{"formula": "alpha-O7V2Zn2", "case": "under uniaxial strain of -1% in the [001] direction", "xc": "r2SCAN+rVV10", "E_strained − E_unstrained [meV/atom]": 0.452, "applied uniaxial stress (σ > 0 for tension) [GPa]": -1.084}
{"formula": "hcp Fe", "sg": "P63/mmc", "case": "+2.25% shear strain between [0001] and [1-100]", "xc": "MEAM (force field)", "E_strained − E_unstrained [meV/atom]": 0.820, "τ [GPa]": 0.991}
{"formula": "ordered In0.8Al0.2P0.8As0.2", "sg": "Imm2", "case": "(010) in-plane biaxial strain of -1.5%", "xc": "r²SCAN", "E_strained − E_unstrained [meV/atom]": 4.942, "average in-plane stress (σ_xx + σ_yy)/2 (tensile > 0) [GPa]": -2.119}
{"formula": "Cd3SeTe5Zn3", "sg": "P3m1", "case": "under uniaxial strain of +3% in the [0001] direction", "xc": "GGA-PBEsol", "E_strained − E_unstrained [meV/atom]": 5.973, "applied uniaxial stress (σ > 0 for tension) [GPa]": 2.153}